DFT results

Crystal, Method, Remark, Calculated insulator gap [eV]
4H-SiC–amorphous Si₀.₉Al₀.₁O₀.₄₃N₁.₀₁ interface, dielectric-dependent PBE0, a learned potential made the glass, 5.529